We ran optB88-vdW//rev-vdW-DF2 on the CH3CHCH2–MoSi2(110) adsorption system (tetragonal substrate, molybdenum/silicon surface termination) (remark: the same calculation in rev-vdW-DF2 missed its lab check) and found that its ΔE_ads (negative for stable adsorption) is -1.15 eV and its formation energy relative to CH4(g) and H2(g) is 1.66 eV.
When a Si self-interstitial (Si_i) in tantalum silicide TaSi2 (space group P6_222) (in an interstitial hole (non-split), lowest formation energy among the sites found) is calculated with r²SCAN + dilute-defect thermodynamics with r²SCAN vibrations (remark: not checked against measurements), the log10 of the equilibrium defect concentration per lattice site at 400 °C in the stoichiometric crystal is -29.1, the log10 c_eq (per lattice site) at 400 °C, Si-rich by 0.2 at.% is -23.0 and the log10 c_eq (per lattice site) at 400 °C, Ta-rich by 0.2 at.% is -36.1.